Computed values

We ran r2SCAN + SOC on CrNiPt₂ (space group P4/mmm, No. 123) and found that its magnetic anisotropy constant is -12.6 MJ/m³ and its magnetic anisotropy energy is -2.1 meV per magnetic atom.